DFT results

## indium phosphide, vacant P lattice site, defect charge of +3
HSE06 results
remark: a lower structure may have been missed; this charge state may not be the stable one
d(vac–In) for the 4 In atoms closest to the vacancy: 3.13 Å